Simulation summary

Q: What does PET-OMat-S (machine-learned potential) give for cubic InWO3 in Pm-3m (R3c before relaxation)?
A: The total-energy difference E − E_Pm-3m is -0.63 meV atom⁻¹.

Task: estimate the PET-OMat-S (machine-learned potential) result for Ti2Ta2Co5Ni in P4mm.
Answer: enthalpy of formation -0.22 eV atom⁻¹

Q: What does MACE-MPA-0 (machine-learned potential) give for TiTaNb2Co8 in R3m (+3% biaxial strain in the (0001) plane, other dimensions held)?
A: The elastic strain energy is 31.77 meV atom⁻¹ and the average in-plane stress (σ_xx + σ_yy)/2 (tensile > 0) is 12.43 GPa.

When unstrained GaN (P63mc) is measured, the band gap is 3.36 eV (300 K, direct).
Task: estimate the GW (G₀W₀@LDA) result for hexagonal GaN in P63/mmc (lattice fixed to that of AlN).
Answer: theoretical direct band gap 3.747 eV

Q: What does optB88-vdW give for WMoAsP in Pmm2?
A: The density of states within about 0.4 eV of the Fermi energy is 0.465 states/eV per atom.

Q: What does PBE give for cubic CoV2 in Fm-3m (remark: without LO-TO splitting)?
A: The top zone-centre optical mode is 243 cm^-1.

Task: estimate the PBEsol result for monoclinic Fe2Ni in C2/m (+0.5% biaxial strain parallel to (001)).
Answer: unit-cell edge length a 12.99 angstrom, unit-cell edge length b 2.459 angstrom, unit-cell parameter c 4.325 angstrom, volumetric mass density 8.651 g/cc, mean nearest-neighbor separation 2.459 angstrom and shortest Fe–neighbor distance in the first coordination shell 2.459 angstrom

Task: estimate the optB88-vdW result for orthorhombic Mo2STe3 in Imm2 (-1% biaxial strain parallel to (010)).
Answer: orientationally averaged effective hole mass (harmonic average) 1.033 m_e, elastic strain energy 2.639 meV atom⁻¹ and average in-plane stress (σ_xx + σ_yy)/2 (tensile > 0) -1.682 GPa